Relaxed structures from a DFT study of an As dangling bond (backed by two Ga and one In) near the interface of Al2O3 on In0.5Ga0.5As(110)

They can include metastable forms and reference structures, such as a clean host or a free molecule. Learned potentials proposed many of the starting structures, and made any amorphous part.

A reaction's end (Al60As54ClGa30H3In24O90), relaxed in r2SCAN:
262
Lattice="11.849 0 0 0 12.4576 0 0.4713 -0.3127 30.4117" pbc="T T T"
As 1.666 4.171 0.104
As 1.62 8.275 0.154
As 7.337 8.277 0.163
As 1.65 0.033 0.279
As 7.797 4.153 0.427
Ga 3.093 6.243 0.458
Ga 9.05 1.906 0.631
Ga 8.873 6.465 0.641
Ga 8.918 10.033 0.714
Ga 2.8 2.153 0.809
Ga 2.741 10.339 0.761
As 7.71 12.291 0.784
H 8.522 12.304 2.063
In 0.226 4.17 2.309
In 0.269 8.262 2.402
In 6.045 8.256 2.448
In 6.104 4.213 2.478
As 10.435 6.237 2.526
In 0.175 12.399 2.458
As 10.491 2.069 2.59
As 4.454 2.165 2.606
As 4.423 6.212 2.558
As 4.396 10.304 2.573
As 10.445 10.285 2.614
In 5.834 -0.015 2.671
As 1.689 4.174 4.539
As 1.726 -0.008 4.598
As 7.605 0.001 4.635
Ga 9.005 2.075 4.598
As 7.67 4.163 4.579
Ga 3.118 6.212 4.63
Ga 9.04 6.242 4.599
As 1.734 8.274 4.587
As 7.637 8.298 4.556
Ga 8.995 10.373 4.627
Ga 3.055 2.108 4.667
Ga 3.067 10.36 4.656
In 0.111 4.167 6.631
In 0.107 8.317 6.638
In 0.124 0.012 6.671
In 6.047 0.019 6.739
As 4.443 2.093 6.726
As 10.371 2.081 6.661
In 6.06 4.16 6.653
As 4.461 6.23 6.693
As 10.364 6.242 6.689
In 6.063 8.303 6.659
As 4.468 10.384 6.686
As 10.366 10.399 6.68
Ga 9.014 2.099 8.729
As 1.707 4.18 8.726
As 7.65 4.168 8.736
Ga 3.06 6.265 8.723
As 1.704 8.34 8.718
Ga 3.083 10.405 8.727
As 1.714 0.02 8.762
As 7.652 0.025 8.802
Ga 3.065 2.105 8.794
Ga 9.008 6.255 8.769
As 7.644 8.332 8.759
Ga 9.018 10.406 8.751
As 10.402 2.11 10.777
In 5.991 4.189 10.763
In 12 4.184 10.834
As 4.435 6.277 10.769
As 10.403 6.262 10.832
In 6.033 8.349 10.838
In 12.003 8.342 10.833
As 4.437 10.439 10.786
As 10.38 10.411 10.812
In 11.994 0.027 10.864
In 6.034 0.053 10.869
As 4.412 2.099 10.89
Ga 8.942 2.185 12.747
As 7.612 4.26 12.812
Ga 8.933 10.453 12.813
As 7.615 0.101 12.95
As 1.787 4.167 12.901
Ga 3.157 6.238 12.867
Ga 9.044 6.305 12.901
As 1.797 8.343 12.883
As 7.626 8.338 12.921
Ga 3.12 10.442 12.872
As 1.632 0.06 13.035
Ga 3.112 2.071 13.03
As 4.612 10.449 14.829
As 10.176 2.484 14.892
As 10.506 6.397 14.927
In 12.05 8.526 14.943
As 10.255 10.408 14.856
In 11.653 0.135 15.034
In 6.138 4.052 14.972
In 12.071 4.311 14.971
As 4.471 6.164 14.959
In 6.04 8.249 15.03
In 6.272 0.046 15.248
As 4.48 2.045 15.168
As 8.438 3.52 16.464
Ga 2.7 6.461 16.677
Ga 3.082 10.428 16.707
As 1.601 0.004 16.911
Ga 9.161 5.896 16.942
Ga 8.915 10.145 16.917
Ga 2.812 2.108 17.056
As 1.522 8.55 17.135
As 7.592 7.924 17.163
As 1.502 4.32 17.261
As 7.821 -0.134 17.395
Ga 9.633 1.612 17.672
H 4.049 10.695 17.928
O 3.631 6.56 18.332
O 10.322 9.966 18.287
O 11.024 2.766 18.502
O 10.011 5.5 18.826
O 3.377 1.453 18.909
O 10.449 0.487 19.112
Al 11.423 4.442 19.138
O 5.073 3.987 19.166
Al 10.947 11.313 19.239
Al 2.107 0.121 19.302
Al 3.89 5.216 19.429
O 5.121 8.98 19.54
Al 3.835 7.785 19.588
Al 7.037 8.367 19.625
Al 9.733 9.053 19.721
O 8.032 9.816 19.669
O 0.767 11.153 19.705
Cl 8.351 3.004 19.783
O 8.776 7.606 19.862
Al 11.228 1.832 20.063
Al 4.029 2.637 20.06
O 6.232 11.503 20.075
O 2.807 4.046 20.231
Al 8.952 5.947 20.213
O 3.17 11.223 20.235
O 1.112 1.285 20.338
O 2.268 8.321 20.342
Al 4.823 10.543 20.345
Al 6.375 3.889 20.42
O 0.731 5.659 20.374
O 7.238 5.501 20.491
Al 1.846 10.063 20.522
O 5.75 2.202 20.61
O 4.473 6.466 20.569
O 11.285 8.506 20.653
Al 6.243 0.588 20.834
O 11.094 3.595 20.802
O 10.048 10.698 20.766
Al 8.038 11.116 20.787
Al 0.776 7.343 20.896
O 7.967 0.408 21.204
O 6.665 7.931 21.384
Al 1.659 4.545 21.495
Al 5.931 6.273 21.59
O 10.638 1.171 21.724
O 3.484 2.085 21.73
O 9.803 5.864 21.845
Al 1.824 1.708 21.877
O 5.5 4.45 21.934
Al 11.157 9.9 21.982
O 5.137 0.283 22.114
O 4.933 10.1 22.118
Al 8.955 1.393 22.225
O 1.165 9.926 22.152
Al 10.211 4.147 22.259
O 7.733 10.401 22.413
O 1.143 3.149 22.58
Al 6.419 9.191 22.567
O 8.763 3.108 22.719
O 2.624 5.38 22.717
O 0.545 7.009 22.697
O 1.362 0.433 23.032
Al 4.797 1.9 22.988
Al 10.598 7.083 22.993
Al 11.402 0.378 23.113
O 5.19 6.554 23.174
O 10.401 8.817 23.174
Al 4.35 4.967 23.331
O 10.995 11.183 23.304
Al 4.716 11.503 23.287
O 8.931 0.397 23.723
O 11.129 4.359 23.741
Al 1.936 9.606 23.72
O 2.862 8.123 23.827
O 6.433 1.898 23.878
Al 1.952 6.553 23.911
Al 7.939 11.339 23.947
Al 7.556 3.257 24.144
O 4.262 3.358 24.05
O 4.07 0.684 24.222
O 6.103 8.691 24.203
O 3.185 10.82 24.166
O 6.237 11.621 24.207
Al 0.45 2.957 24.336
O 11.152 1.528 24.417
Al 4.503 7.596 24.41
Al 2.319 0.529 24.537
O 10.092 6.666 24.624
Al 10.685 9.977 24.603
O 6.852 4.693 24.7
O 3.589 5.977 24.922
O 0.666 9.625 24.916
O 2.041 2.198 25.011
O 8.834 10.216 24.96
Al 9.464 1.247 25.25
Al 5.969 0.616 25.276
Al 11.211 5.298 25.278
O 8.772 2.883 25.397
O 0.886 6.357 25.39
Al 3.689 2.748 25.591
O 12.064 3.805 25.892
Al 6.52 8.471 25.917
O 7.692 0.425 25.97
Al 3.299 10.977 25.999
O 2.017 -0.261 26.071
O 7.492 6.973 26.085
O 4.787 8.138 26.142
Al 9.242 6.994 26.157
Al 6.811 5.278 26.321
O 4.906 11.426 26.326
O 5.029 1.784 26.363
O 10.747 10.29 26.375
Al 3.762 5.575 26.656
O 2.982 3.95 26.756
O 10.169 5.616 26.772
O 2.491 9.664 26.848
Al 0.628 9.914 26.773
Al 8.954 10.066 26.788
O 10.044 1.371 26.909
O 7.108 9.781 26.941
O 5.345 5.417 27.136
Al 1.158 6.786 27.136
Al 8.946 3.02 27.187
Al 1.313 3.636 27.276
O 9.424 8.336 27.284
O 2.871 6.923 27.446
O 7.701 4.285 27.518
Al 3.71 8.524 27.54
O 12.12 8.241 27.581
Al 7.899 0.31 27.734
Al 5.734 10.699 27.711
O 0.925 1.941 27.84
Al 1.738 0.281 27.852
O 0.717 5.246 27.957
O 0.473 11.419 27.979
O 9.048 11.43 27.987
Al 4.954 1.182 28.098
O 3.383 0.529 28.233
Al 11.066 1.823 28.247
O 6.263 -0.158 28.317
O 7.994 1.96 28.297
O 10.376 3.471 28.335
Al 10.833 5.175 28.356
O 4.707 9.552 28.506
Al 10.639 8.224 28.617
Al 10.697 11.452 28.785
Al 6.909 3.298 28.876
O 5.391 2.533 29.079
O 10.487 6.577 29.356
O 10.678 0.679 29.513
O 10.562 9.782 29.491
H 4.652 5.947 29.741

A reaction's end (Al60As54ClGa30H4In24O90, net moment 1 μB), relaxed in HSE06:
263
Lattice="11.849 0 0 0 12.4576 0 0.4713 -0.3127 30.4117" pbc="T T T"
As 1.646 4.163 0.116
As 1.598 8.262 0.179
As 7.314 8.292 0.165
As 1.623 0.029 0.282
As 7.773 4.168 0.436
Ga 3.074 6.235 0.494
Ga 9.037 1.937 0.619
Ga 8.855 6.49 0.643
Ga 8.906 10.052 0.701
Ga 2.763 2.141 0.849
Ga 2.714 10.335 0.782
As 7.716 12.308 0.796
H 8.542 12.319 2.07
In 0.205 4.157 2.315
In 0.251 8.249 2.424
In 6.09 4.192 2.5
As 10.421 6.224 2.522
In 6.034 8.237 2.457
In 0.155 12.389 2.46
As 4.45 2.137 2.612
As 10.474 2.057 2.584
As 4.419 6.191 2.579
As 4.388 10.284 2.574
As 10.433 10.273 2.604
In 5.828 12.417 2.674
As 1.673 4.134 4.535
As 1.709 -0.047 4.59
As 7.59 -0.041 4.635
Ga 8.992 2.033 4.603
As 7.653 4.121 4.594
Ga 3.103 6.172 4.646
Ga 9.026 6.201 4.602
As 1.718 8.236 4.598
As 7.622 8.258 4.558
Ga 8.985 10.332 4.626
Ga 3.044 2.067 4.67
Ga 3.053 10.322 4.658
In 0.104 4.102 6.631
In 0.115 -0.048 6.666
In 6.032 -0.042 6.74
As 4.436 2.034 6.721
As 10.365 2.02 6.66
In 6.048 4.101 6.675
As 4.454 6.17 6.701
As 10.365 6.178 6.682
In 6.05 8.242 6.662
In 11.949 8.255 6.652
As 4.459 10.324 6.681
As 10.362 10.338 6.678
As 1.704 -0.06 8.747
Ga 9.006 2.017 8.734
As 1.69 4.097 8.727
Ga 3.057 6.176 8.738
As 7.644 8.245 8.744
As 1.688 8.251 8.734
Ga 3.07 10.318 8.725
Ga 9.001 10.33 8.748
As 7.635 -0.052 8.797
Ga 3.06 2.026 8.792
As 7.64 4.089 8.751
Ga 9.005 6.169 8.762
As 4.472 10.308 10.75
In 11.97 -0.07 10.836
As 10.374 2.009 10.791
In 6.031 4.081 10.819
In 11.972 4.078 10.828
As 4.452 6.161 10.771
As 10.379 6.157 10.836
In 6.052 8.226 10.826
In 11.961 8.249 10.832
As 10.355 10.319 10.812
In 6.03 -0.055 10.874
As 4.431 2.008 10.869
Ga 8.97 2.001 12.83
Ga 3.094 6.169 12.82
Ga 3.149 10.3 12.817
Ga 8.931 10.326 12.841
As 1.737 -0.111 12.905
As 1.765 4.072 12.879
As 7.608 4.089 12.908
Ga 9.002 6.155 12.906
As 1.737 8.243 12.88
As 7.614 8.209 12.929
As 7.587 -0.043 12.968
Ga 3.1 1.971 12.981
As 10.447 2.03 14.793
As 4.588 10.354 14.809
In 11.854 -0.137 14.874
In 12.037 4.08 14.944
As 4.374 6.148 14.919
As 10.438 6.155 14.948
As 10.297 10.247 14.861
In 5.959 4.061 14.978
In 6.018 8.186 15.031
In 11.989 8.287 14.967
As 4.449 1.956 15.112
In 6.236 -0.054 15.265
Ga 2.686 6.418 16.71
Ga 3.089 10.281 16.713
As 7.818 3.882 16.801
As 1.648 -0.137 16.911
Ga 8.978 6.019 16.944
Ga 8.961 10.218 16.941
Ga 9.348 1.824 16.979
Ga 2.835 1.976 17.025
As 1.505 4.218 17.224
As 7.578 8.055 17.17
As 1.464 8.447 17.171
As 7.8 -0.071 17.398
H 4.089 10.418 17.931
O 10.717 2.556 18.133
O 3.79 6.538 18.288
O 10.364 9.905 18.306
Al 11.197 4.169 18.611
O 9.984 5.46 18.696
O 3.448 1.422 18.93
O 10.366 0.335 19.192
O 5.384 3.907 19.233
Al 11 11.258 19.241
Al 2.132 0.065 19.279
Al 4.266 5.214 19.312
Al 3.948 7.745 19.584
Al 7.108 8.367 19.649
O 5.21 8.954 19.577
O 8.091 9.809 19.695
O 0.818 11.083 19.719
Al 11.106 1.765 19.817
Al 9.799 9.033 19.763
Cl 8.402 2.801 19.938
O 8.854 7.576 19.855
Al 4.132 2.632 20.035
O 3.085 4.151 20.075
O 6.248 11.502 20.094
O 1.048 1.262 20.174
Al 9.138 5.928 20.222
O 3.216 11.174 20.198
O 11.21 3.593 20.325
O 2.394 8.27 20.393
Al 4.863 10.512 20.352
O 4.726 6.44 20.506
Al 1.912 10.016 20.52
Al 6.538 3.85 20.632
O 7.477 5.429 20.681
O 11.387 8.458 20.742
O 10.103 10.626 20.794
Al 8.08 11.126 20.785
Al 6.186 0.544 20.928
O 5.736 2.216 20.906
O 0.957 5.63 20.916
Al 0.932 7.387 21.104
O 7.899 0.374 21.297
O 6.795 7.944 21.424
Al 2.261 4.564 21.54
O 10.593 1.391 21.685
Al 1.669 1.796 21.701
O 3.349 2.225 21.686
O 10.198 5.905 21.73
Al 6.086 6.294 21.662
Al 11.52 4.583 21.779
Al 11.233 9.934 22.002
O 4.907 0.242 22.052
Al 8.889 1.548 22.084
O 5.696 4.511 22.102
O 4.961 10.06 22.123
O 1.24 9.91 22.164
O 1.086 3.361 22.26
O 7.763 10.435 22.421
H 8.767 3.947 22.508
Al 6.478 9.213 22.588
O 8.313 3.146 22.787
Al 4.676 1.89 22.93
O 2.91 5.423 22.873
O 0.679 7.168 22.9
O 1.228 0.626 22.966
Al 10.708 7.174 23
Al 11.248 0.512 23.074
O 5.325 6.66 23.224
O 10.442 8.892 23.213
O 11.039 11.276 23.279
Al 4.658 11.464 23.262
O 8.93 0.532 23.648
O 11.372 4.507 23.648
Al 4.696 5.011 23.619
Al 1.95 9.577 23.756
O 6.27 1.843 23.899
O 2.945 8.146 23.921
Al 7.922 11.461 23.901
O 4.205 3.35 24.017
Al 2.098 6.555 24.009
O 6.195 11.668 24.134
O 3.946 0.716 24.203
O 6.169 8.775 24.247
O 3.18 10.812 24.158
Al 7.222 3.253 24.276
O 11.056 1.669 24.395
Al 12.212 3.041 24.395
Al 2.199 0.644 24.461
Al 4.593 7.676 24.454
O 10.098 6.693 24.58
Al 10.696 10.093 24.594
O 6.397 4.667 24.834
O 1.953 2.323 24.934
O 0.668 9.693 24.926
O 8.853 10.383 24.939
O 3.77 6.033 25.047
Al 9.343 1.38 25.199
Al 11.27 5.397 25.246
Al 5.84 0.589 25.275
O 8.588 3.004 25.391
O 0.977 6.376 25.455
Al 3.628 2.79 25.559
O 7.636 0.492 25.911
O 11.976 3.868 25.942
O 1.958 -0.155 26.005
Al 6.558 8.536 25.95
Al 3.264 11.103 25.963
O 7.481 6.977 26.052
Al 9.242 7.037 26.112
O 4.835 8.228 26.182
O 4.949 1.829 26.346
O 4.898 11.524 26.274
Al 6.704 5.364 26.436
O 10.749 10.354 26.372
O 2.954 4.008 26.748
O 10.191 5.696 26.737
Al 8.958 10.164 26.748
O 9.971 1.517 26.845
Al 3.774 5.634 26.781
O 2.496 9.776 26.841
Al 0.625 9.977 26.769
O 7.119 9.868 26.937
Al 8.894 3.105 27.183
Al 1.168 6.854 27.194
O 9.398 8.402 27.209
Al 1.282 3.71 27.297
O 5.326 5.542 27.378
O 7.662 4.364 27.536
O 2.877 7.024 27.484
Al 3.714 8.629 27.531
O 12.107 8.308 27.576
Al 7.865 0.391 27.678
Al 5.722 10.782 27.675
Al 1.694 0.346 27.819
O 0.881 2.001 27.808
O 9.035 11.533 27.934
O 0.711 5.31 27.994
O 0.453 11.485 27.96
Al 4.901 1.24 28.078
O 3.344 0.541 28.191
Al 11.013 1.905 28.198
O 6.236 -0.079 28.273
O 7.945 2.028 28.267
O 10.329 3.553 28.326
Al 10.812 5.247 28.332
O 4.701 9.661 28.493
Al 10.596 8.286 28.57
Al 10.669 11.516 28.754
Al 6.867 3.345 28.894
O 5.348 2.583 29.052
O 10.445 6.647 29.316
O 10.509 9.842 29.439
O 10.64 0.75 29.453
H 4.639 5.944 29.784

A reaction's end (Al60As54ClGa30H4In24O90, net moment 1 μB), relaxed in HSE06:
263
Lattice="11.849 0 0 0 12.4576 0 0.4713 -0.3127 30.4117" pbc="T T T"
As 1.659 4.127 0.152
As 1.647 8.213 0.184
As 7.36 8.243 0.187
As 1.646 12.428 0.308
As 7.809 4.11 0.429
Ga 3.115 6.173 0.488
Ga 9.078 1.881 0.638
Ga 8.899 6.428 0.638
Ga 8.951 10.004 0.72
Ga 2.781 2.095 0.85
Ga 2.741 10.286 0.814
As 7.758 12.256 0.836
H 8.582 12.268 2.11
In 0.246 4.113 2.354
In 0.292 8.197 2.423
In 6.14 4.145 2.504
As 10.456 6.179 2.538
In 6.079 8.195 2.472
In 0.192 12.346 2.486
As 10.509 2.015 2.622
As 4.483 2.102 2.619
As 4.467 6.147 2.583
As 4.433 10.243 2.598
As 10.477 10.225 2.629
In 5.862 12.384 2.693
Ga 9.034 2.001 4.644
As 1.717 4.1 4.573
As 7.693 4.088 4.62
Ga 9.066 6.169 4.615
As 1.765 8.2 4.604
As 7.662 8.225 4.58
Ga 9.026 10.297 4.642
As 1.753 12.383 4.615
Ga 3.091 2.038 4.682
Ga 3.152 6.135 4.653
Ga 3.095 10.291 4.674
As 7.631 12.384 4.66
In 0.158 -0.066 6.681
As 4.481 2.015 6.745
As 10.403 1.998 6.725
In 0.146 4.077 6.661
In 6.1 4.076 6.707
As 4.498 6.141 6.723
As 10.408 6.152 6.702
In 0.147 8.227 6.651
In 6.088 8.218 6.674
As 4.502 10.304 6.704
As 10.41 10.314 6.694
In 6.075 -0.06 6.757
As 1.74 8.232 8.736
Ga 3.111 10.307 8.739
As 1.748 -0.067 8.766
As 7.686 -0.062 8.818
Ga 3.105 2.02 8.81
Ga 9.056 2.007 8.818
As 1.725 4.081 8.766
As 7.687 4.074 8.803
Ga 3.107 6.151 8.761
Ga 9.053 6.152 8.78
As 7.692 8.226 8.753
Ga 9.044 10.315 8.753
In 12.01 -0.063 10.845
As 4.502 6.135 10.805
In 6.092 8.206 10.818
In 11.996 8.242 10.81
As 4.536 10.3 10.754
As 10.4 10.322 10.817
In 6.07 -0.045 10.872
As 4.477 2.017 10.897
As 10.404 2.01 10.928
In 6.106 4.068 10.892
In 12.012 4.074 10.869
As 10.418 6.151 10.863
Ga 3.139 6.165 12.847
As 1.791 8.245 12.838
Ga 3.209 10.291 12.804
Ga 8.957 10.322 12.823
As 1.83 -0.112 12.872
As 1.783 4.081 12.935
Ga 9.05 6.167 12.936
As 7.648 8.212 12.921
As 7.631 -0.034 12.98
Ga 3.145 2.006 13.001
Ga 9.01 2.018 13.013
As 7.649 4.108 13.036
As 10.329 10.244 14.82
As 4.582 10.337 14.844
In 11.982 12.244 14.83
In 12.032 8.286 14.89
As 10.592 1.946 14.999
In 12.072 4.108 15.026
As 4.38 6.221 14.968
As 10.469 6.172 14.976
In 6.077 8.206 15.024
In 5.964 4.158 15.116
In 6.124 -0.012 15.151
As 4.46 2.045 15.159
As 8.136 3.888 16.601
Ga 2.64 6.471 16.716
Ga 3.056 10.317 16.738
As 1.672 -0.068 16.912
Ga 8.984 10.101 16.88
As 8.027 -0.064 17.039
Ga 2.825 2.074 17.059
Ga 9.13 6.093 17.076
As 1.397 8.515 17.12
As 7.58 8.048 17.187
As 1.517 4.286 17.279
Ga 10.007 1.681 17.407
H 4.057 10.449 17.957
O 10.298 9.997 18.309
O 3.543 6.623 18.372
O 10.855 2.935 18.604
Cl 7.644 3.071 18.693
O 10.032 5.649 18.781
O 10.602 0.564 18.942
O 3.375 1.485 18.901
Al 11.462 4.617 19.124
O 4.84 4.08 19.162
Al 10.959 11.359 19.215
Al 2.121 0.149 19.297
Al 3.655 5.292 19.522
Al 3.812 7.867 19.59
O 5.146 9.019 19.561
Al 7.036 8.388 19.678
Al 9.696 9.074 19.737
O 8.015 9.854 19.73
O 0.772 11.209 19.709
O 8.735 7.608 19.868
Al 11.293 1.909 20.027
O 6.245 11.628 19.99
Al 3.946 2.71 20.058
O 3.192 11.294 20.215
O 1.139 1.32 20.332
O 2.628 4.044 20.275
Al 6.204 4.035 20.317
O 0.735 5.854 20.255
Al 8.933 5.908 20.273
O 2.252 8.439 20.32
Al 4.858 10.623 20.299
O 7.13 5.563 20.457
Al 1.861 10.156 20.544
O 5.776 2.314 20.56
H 9.168 4.24 20.638
O 4.356 6.544 20.606
O 11.251 8.634 20.654
O 10.027 10.833 20.749
Al 6.255 0.697 20.797
O 11.473 3.761 20.833
Al 8.059 11.2 20.797
Al 0.752 7.475 20.883
O 8.005 0.539 21.09
O 6.625 7.966 21.422
Al 1.36 4.532 21.456
Al 5.841 6.325 21.594
O 10.634 1.274 21.659
O 3.51 2.096 21.707
Al 1.852 1.746 21.879
O 5.341 4.508 21.861
O 9.819 6.088 21.888
Al 11.137 10.008 21.969
O 5.211 0.368 22.11
Al 10.1 4.292 22.087
O 1.148 10.014 22.149
O 4.942 10.2 22.073
Al 8.96 1.432 22.229
O 7.698 10.505 22.415
Al 6.396 9.267 22.565
O 1.163 3.112 22.661
O 8.711 3.118 22.675
O 2.441 5.39 22.666
O 0.516 7.145 22.675
O 1.372 0.46 23.014
Al 4.795 1.965 22.991
Al 10.587 7.223 23.011
Al 11.422 0.46 23.054
Al 4.169 5 23.238
O 5.106 6.549 23.179
O 10.379 8.945 23.174
O 10.98 11.287 23.286
Al 4.698 11.582 23.255
O 11.05 4.405 23.635
O 8.887 0.441 23.697
Al 1.91 9.661 23.71
O 2.815 8.169 23.799
O 6.397 1.957 23.913
Al 1.878 6.602 23.87
O 4.215 3.414 24.029
Al 7.893 11.409 23.98
Al 7.566 3.285 24.123
O 3.186 10.848 24.14
O 4.031 0.729 24.172
O 6.053 8.718 24.178
O 6.187 11.662 24.217
Al 0.379 3.002 24.285
O 11.115 1.558 24.377
Al 4.438 7.617 24.385
Al 2.292 0.589 24.536
O 10.07 6.767 24.623
Al 10.668 10.079 24.596
O 6.944 4.751 24.667
O 3.471 6.014 24.87
O 0.643 9.715 24.905
O 8.823 10.297 24.96
O 1.997 2.232 25.061
Al 9.454 1.272 25.225
Al 11.136 5.339 25.193
Al 5.933 0.663 25.274
O 0.816 6.393 25.349
O 8.763 2.893 25.385
Al 3.653 2.8 25.575
O 11.985 3.85 25.82
O 7.661 0.434 25.944
Al 6.471 8.485 25.891
O 2.004 -0.235 26.05
Al 3.273 10.996 25.964
O 7.458 7.008 26.084
Al 9.205 7.032 26.145
O 4.739 8.147 26.108
O 4.967 1.806 26.349
Al 6.797 5.297 26.285
O 4.861 11.468 26.328
O 10.722 10.316 26.382
Al 3.706 5.615 26.594
O 2.937 3.995 26.727
O 10.114 5.628 26.723
O 2.462 9.692 26.823
Al 0.605 9.942 26.763
Al 8.924 10.085 26.778
O 10.021 1.361 26.884
O 7.072 9.8 26.903
O 5.296 5.432 27.024
Al 1.111 6.794 27.091
Al 8.908 3.037 27.164
Al 1.258 3.646 27.169
O 9.392 8.363 27.279
O 2.823 6.948 27.412
O 7.649 4.288 27.508
Al 3.671 8.542 27.506
O 12.098 8.258 27.562
Al 7.87 0.319 27.708
Al 5.702 10.715 27.683
Al 1.71 0.321 27.805
O 0.882 1.975 27.802
O 0.684 5.241 27.905
O 9.012 11.44 27.985
O 0.455 11.456 27.962
Al 4.91 1.193 28.083
Al 11.028 1.839 28.22
O 6.234 -0.145 28.295
O 3.332 0.569 28.259
O 7.981 1.962 28.273
O 10.338 3.486 28.293
Al 10.802 5.187 28.293
O 4.688 9.551 28.465
Al 10.617 8.234 28.595
Al 10.672 11.464 28.758
Al 6.897 3.286 28.871
O 5.382 2.531 29.06
O 10.472 6.576 29.316
O 10.658 0.696 29.493
O 10.552 9.793 29.472
H 4.674 5.871 29.762
